First-principles data

* Cs4IrO4 (space group C2/m, No. 12): PBEsol+SOC largest spin moment on one atom 1.343 μB, largest orbital moment on one atom, in size 0.130 μB
* LiMnCl6 (space group C2/m, No. 12): HISS largest spin moment on one atom 3.403 μB